Computed values

1. gas-phase dissociation SiH3Me⁺ → SiH2Me + H⁺: ωB97M-V//ωB97X-D3(BJ) (remark: not checked against measurements) ΔE of dissociation at 0 K 7.00 eV
2. a-InGaZnO (In:Ga:Zn = 1:2:1), In atom (bonded to 5 O; 3.73 Å from the defect) at an O vacancy holding two H (charge 0; as two H on metals; the missing O was bonded to 1 Ga and 3 Zn; nearest metals Zn at 1.7 Å, Zn at 1.9 Å, Zn at 1.9 Å, Ga at 2.4 Å and In at 3.5 Å): HSE06 on r2SCAN geometries (remark: such values missed their lab check, which had only other elements; a learned potential made the glass; includes a lasting rearrangement of the glass) QCC C_Q for In-115 124 MHz
3. HfZrO$_{4}$ (HZO) (P2$_{1}$, no. 4), C$_\text{i}$ center, ordered structure, atoms exchanged with the bulk elements: HSE (remark: a lower state may be missing; not checked against measurements) midgap formation energy 5.12 eV, stable charge state q at midgap E$_{F}$ 2 e, formation energy at the VBM for charge state +4 -6.13 eV, formation energy at the VBM for charge state +2 -0.63 eV, formation energy at the VBM for charge state +1 2.73 eV, formation energy at the VBM for charge state 0 6.16 eV
4. ion-pair production in the gas phase (e + CoCl$_{2}$(AsH$_{3}$) → AsH$_{3}$⁺ + CoCl$_{2}$⁻ + e): PBE0-D3(BJ)//ωB97X-D3(BJ) (remark: not checked against measurements) thermochemical onset at 0 K 7.87 eV
5. CuAl$_{2}$ (copper dialuminide) (I4/mcm, no. 140), (101) face, outer planes as cut: Al/Al/Cu/Al at depths of 0.0/1.2/1.5/1.9 Å, axes: 6.0 × 6.0 × 4.9 Å: r2SCAN+rVV10//rev-vdW-DF2 (remark: not checked against measurements) work function φ 4.1 eV
6. magnesium–hafnium pair on the aluminum sublattice at the 180-degree (21$\bar{3}$0) domain wall in wurtzite-type AlN, IDB*-type boundary kinked every 2½ cells, advancing by displacement of its kinks, defect in the 0 charge state occupying (0.333, 0.667, 0) and (-0.333, 0.333, -0.5) of the non-polar parent structure's cell, 82 Å² of wall per defect: r2SCAN+rVV10 (remark: not checked against measurements) E$_{b}$ to the domain wall (positive if attractive) 0.038 eV, absolute energy difference between the two domains 0.077 eV
7. amorphous SiO$_{2}$ with 4.1 OH/nm², reaction OH* + EtSH → SEt* + H2O (EtSH = ethanethiol), surface cell area 1.45 nm², p = 10 Pa: transition-state theory on ωB97M-V//r2SCAN+rVV10 (remark: r2SCAN+rVV10 missed its lab check on sticking probabilities; one patch of a glass that a learned potential made; the slab has a lower form) base-10 logarithm of the per-site net rate in s⁻¹ at 150 °C, assuming no competing reactions -14.4, base-10 logarithm of the per-site net rate in s⁻¹ at 250 °C, assuming no competing reactions -11.7, base-10 logarithm of the per-site net rate in s⁻¹ at 350 °C, assuming no competing reactions -9.9, base-10 logarithm of the per-site net rate in s⁻¹ at 450 °C, assuming no competing reactions -8.6
8. gaseous CrO2, name: chromium dioxide: ωB97M-V without VV10//ωB97X-D3(BJ) (remark: not checked against measurements) rotationally averaged electronic polarisability in the static limit 5.49 Å^3
9. the reaction AlH(CH3)2Cl* → AlH(CH3)2* + Cl* on Al/Rh-terminated RhAl(110): harmonic transition-state theory on RPBE//rev-vdW-DF2 (remark: a bond is so stretched that an adsorbate may be little more than its pieces; the barrier may be far too high, as the path may not begin at the reactant's lowest pose; only an estimate, as no saddle converged) log10 k$_{fwd}$ (s⁻¹) at 200 °C 9.0, log10 k$_{fwd}$ (s⁻¹) at 300 °C 9.6, log10 k$_{fwd}$ (s⁻¹) at 400 °C 10.0, 300 °C reverse rate constant per site at unit coverages, log10(k/s⁻¹) 8.2
10. [Cu(NH$_{3}$)$_{4}$(H$_{2}$O)]²⁺ + NH$_{3}$ ⇌ [Cu(NH$_{3}$)$_{5}$]²⁺ + H$_{2}$O in water: r2SCAN-D4/SMD//B3LYP-D4 with 12 explicit outer waters (remark: the same calculation in ωB97M-V/SMD missed its lab check; the method's mean absolute error on like measurements is 1.9 log units) lg K for complex formation at 25 °C 1.4
11. *AlH$_{3}$ + *NiCl$_{2}$ → *AlH$_{3}$Cl + *NiCl on the mixed Al/Ni-terminated NiAl(110) surface: RPBE//rev-vdW-DF2 (remark: this method puts whole depositions too far uphill) reaction energy E$_{rxn}$, non-interacting separate adsorbates -0.54 eV
12. amorphous-phase Ga$_{2}$O$_{3}$, Ga atom (neighbours O at 1.86, 1.89, 1.89, 1.94 and 2.03 Å; nearest metal Ga at 2.66 Å; 3.52 Å from the defect) at an O vacancy (charge +1; the missing O was bonded to 2 Ga; nearest metals Ga at 1.7 Å, Ga at 1.9 Å, Ga at 3.0 Å, Ga at 3.5 Å and Ga at 3.6 Å): LAK on r2SCAN geometries (remark: not checked against measurements; a learned potential made the glass; the isotropic part lacks core polarization; this form is never the stable one in HSE06) isotropic component of the ⁶⁹Ga hyperfine coupling tensor -13.0 MHz, smallest-magnitude principal value of the ⁶⁹Ga hyperfine tensor -12.5 MHz, ⁶⁹Ga hyperfine coupling A$_{yy}$ (intermediate-magnitude principal value) -12.8 MHz, largest-magnitude principal value of the ⁶⁹Ga hyperfine tensor -13.6 MHz
13. S-for-Si substitution at the (114)[1$\bar{1}$0] symmetric tilt grain boundary in MoSi$_{2}$ with the C11b structure, 1 solute atom per 0.81 nm²: RPBE (remark: not checked against measurements; the fracture surfaces are metastable) Rice-Wang change in work of separation per solute atom, solute left in its as-cleaved position (negative if embrittling) -1.40 eV
14. reaction BCl(OH$_{2}$)(g) + e⁻ → BCl⁻(g) + H$_{2}$O(g): B2GP-PLYP-D3(BJ)//ωB97X-D3(BJ) (remark: not checked against measurements) thermochemical onset at 0 K 0.18 eV
15. a-Al$_{2}$O$_{3}$ with 7.2 F/nm², reaction Al* + CO(g) → Al(CO)* at a top Al atom (originally bonded to 2 O and 2 F), 1.11 nm² supercell: HSE06-D3(BJ)//r2SCAN+rVV10 (remark: not checked against measurements; a state may be metastable; one patch of a glass that a learned potential made; the surface is metastable, as it has a lower form) ligand uptake energy (negative = exothermic) -0.21 eV
16. gas-phase dissociative ionization e⁻ + BEt → B⁺ + C2H5 + 2 e⁻: r2SCAN-D4//ωB97X-D3(BJ) (remark: not checked against measurements) thermochemical onset at 0 K 12.25 eV